Crystal; Space group; Case; Functional; Remark; Result
reaction SiClOCH(CH2N(CH3)2)(CH3)* → SiOCH(CH2N(CH3)2)(CH3)* + Cl* on Ni/Si-terminated NiSi(010) (axes b < a < c); -; -; r2SCAN+rVV10//rev-vdW-DF2; "the same calculation in rev-vdW-DF2 missed its lab check; the surface itself rearranges"; activation barrier from the adsorbed reactant 0.42 eV
beta-silicon nitride; No. 176; oxygen–oxygen complex (O_N–O_N), charge 0, C1 symmetry, local vibrational mode: the only one, an asymmetric Si-O-Si stretch; r²SCAN; "the structure may be metastable in r2SCAN; may lie within the host's longitudinal optical band"; "share of the mode's kinetic energy (on the defect's O with the shorter distance to its nearest Si) 0.61; share of the mode's kinetic energy (on a Si 1.61 Å from the defect's O) 0.10; share of the mode's kinetic energy (on a nearby N) 0.08; share of the mode's kinetic energy (on a Si 1.62 Å from the defect's O) 0.04; angle of the motion from the c axis (for the defect's O with the shorter distance to its nearest Si) 84 degrees"